[r2SCAN+rVV10] TiC(001)/P4mm-PbZr₀.₅Ti₀.₅O₃(001)/TiC(001) capacitor under short-circuit boundary conditions, 17 cation planes thick, ending in (Zr,Ti)O2, ordered alloy, rock-salt TiC strained to fit the film, abrupt single-domain model (remark: not checked against measurements): principal strain ε_min of the electrode constrained to the film lattice (negative if compressive) = -7.7 %, maximum principal strain of the electrode matched to the film (tensile positive) = -7.7 %